DFT results

1. gaseous Ru(CH3CH2O)F4: ωB97M-V//ωB97X-D3(BJ) energy of the doublet relative to the quartet 32.6 kJ/mol
2. gaseous RhCl3F3: PW6B95-D3(BJ)//ωB97X-D3(BJ) (remark: the doublet is spin-contaminated, so the true gap may be twice this; a ground state's spin is unsure; a species has a lower, rearranged form) energy of the doublet relative to the quartet -0.1 kJ/mol
3. gaseous Rh(OH)3F3: PW6B95-D3(BJ)//ωB97X-D3(BJ) (remark: the doublet is spin-contaminated, so the true gap may be twice this) energy of the doublet relative to the quartet 8.7 kJ/mol